Calculated properties

When an O atom (bonded to 1 In, 1 Ga and 1 Zn; 2.55 Å from the defect) at an O vacancy holding one H (charge -1; as H on metal; the missing O was bonded to 1 In and 2 Zn; nearest metals Zn at 1.9 Å, In at 2.2 Å, Zn at 2.4 Å, Ga at 3.0 Å and Zn at 3.5 Å) in amorphous InGaZnO4 is calculated with r²SCAN (remark: such values missed their lab check; a learned potential made the glass; metals trap two of the electrons, and in HSE06 such forms are almost never as stable as charge +1), the ¹⁷O QCC (C_Q) is 5.65 MHz and the electric field gradient asymmetry parameter is 0.76.